Calculated properties

CuInSn (P4/nmm)
functional: BEEF-vdW
formation energy: 0.02 eV per atom

Sn2Sb2Te3Se2 (Cm)
functional: MACE-MPA-0 (machine-learned potential)
formation energy: -0.22 eV per atom

Li₂AgBiF₆ (R3, #146)
functional: r2SCAN
formation energy: -2.52 eV per atom

Rb₂MoF₄Br₂ (I4/mmm, #139)
functional: BEEF-vdW
formation energy: -2.33 eV per atom

BaCaCu₂AsP (C2/m, #12)
functional: HSE06
formation energy: -0.92 eV per atom

Sr₂CuInO₃S (P4/nmm, #129)
functional: PBEsol
formation energy: -1.88 eV per atom

SrAg₂Te₂ (P3̄m1, #164)
functional: mBEEF
formation energy: -0.87 eV per atom

ZrPd₅ (Cmmm, #65)
functional: WC
formation energy: -0.62 eV per atom

V₆GeSn₅ (P3m1, #156)
functional: r2SCAN
remark: doubtful
formation energy: 0.60 eV per atom

nickel monosilicide (P6₃/mmc, #194)
functional: PET-OMat-S (machine-learned potential)
formation energy: -0.04 eV per atom
lab value: NiSi (Pnma): formation enthalpy -89.6 kJ/mol (298 K)

K₂TaBiO₆ (Fm3̄m, #225)
functional: MS1
formation energy: -1.91 eV per atom

CdMgSTe (Pmm2, #25)
functional: PBEsol
formation energy: -0.78 eV per atom

InGa₃PBi₃ (P3m1, #156)
functional: r2SCAN
formation energy: -0.01 eV per atom

grumiplucite (HgBi₂S₄)
functional: PET-OMat-S+D3(BJ) (machine-learned potential)
formation energy: -0.42 eV per atom

Au₂AgZn (P4/mmm, #123)
functional: BLYP
formation energy: -0.16 eV per atom

Zr₂PdAl₂ (P4/mbm, #127)
functional: LDA
remark: doubtful: it includes the strain energy of another functional's geometry
formation energy: -0.63 eV per atom

Cu₂C (Fm3̄m, #225)
functional: PET-OMat-S (machine-learned potential)
formation energy: 0.89 eV per atom

MgCu₂S₂Se (I4̄m2, #119)
functional: PBEsol
formation energy: -0.53 eV per atom

KBiSSe (R3m, #160)
functional: PET-MAD-S 1.6 (machine-learned potential)
formation energy: -0.95 eV per atom

Ba2GeO4 (Fddd)
functional: HSE06
formation energy: -2.52 eV per atom

Pb3Cd2SeTe4 (R-3m)
functional: MACE-MPA-0 (machine-learned potential)
formation energy: -0.41 eV per atom

KSc₂F₇ (Cmmm, #65)
functional: MS-PBEl
remark: doubtful: it includes the strain energy of another functional's geometry
formation energy: -3.69 eV per atom

CuNiSi₄ (R3̄m, #166)
functional: PBEsol
formation energy: -0.16 eV per atom

LaCuZnGa₂ (I4̄m2, #119)
functional: HSE06
formation energy: -0.54 eV per atom